DFT results

We ran optPBE-vdW on Mg2InSbO6 [R3] and found that its enthalpy of formation is -2.23 eV/atom.
When Co2PtNi3 [P3m1] is calculated with MACE-MPA-0 (machine-learned potential), the enthalpy of formation is 0.05 eV/atom.